Simulation summary

We ran DFT (r2SCAN) on FeRhIrPt in Pmmm and found that its size of the spin moment per iron atom with spin-orbit interaction included is 3.39 Bohr magnetons.

When BaCrF5 in C2/c is calculated with r²SCAN+U, the electron DOS effective mass is 7.5 mₑ, the effective density of states at the conduction band edge at 300 K is 5.2e+20 cm^-3, the energy separation to the next conduction band of the same spin is 1.00 eV, the mh* is 31 mₑ, the hole DOS effective mass is 20 mₑ and the NV (300 K) is 2.2e+21 cm^-3.